We ran DFT-HSE06 on Ca2LaMn2O7 in I4/mmm and found that its maximum absolute local magnetic moment on Mn (atomic-sphere integration) is 3.00 μB. We ran DFT-r2SCAN on Pd7Au3Zn2 in Fmmm and found that its small-sphere absorption in water over the 400–700 nm range is 19 μm²/μm³ and its small-sphere absorption in water over the 700–1350 nm range is 5.0 μm²/μm³. We ran DFT-r2SCAN on La2C2F in C2/c and found that its average imaginary part of the interband relative permittivity (800–2500 nm) is 13. We ran DFT-r2SCAN on Nd2Zn5Pb in Cmcm and found that its resistivity × MFP, worst axis is 67.8 ×10⁻¹⁶ Ω m². We ran r2SCAN+rVV10 on Eu(NO3)3 in P2_1/c and found that its net magnetic moment μ is 0.46 μB/atom. We ran DFT-r2SCAN on Ta6VPd in I4/mmm and found that its E_form is -0.06 eV atom⁻¹. When Ca13Y6F43 in R3 is calculated with DFT-r2SCAN, the hole eff. mass (ab plane) is 24 mₑ. When RaZn2Si2O7 in Cmcm is calculated with DFT-r2SCAN, the Si–O nearest-neighbor distance is 1.60 Å, the Zn–O nearest-neighbor distance is 1.94 Å and the Ra–O nearest-neighbor distance is 2.73 Å.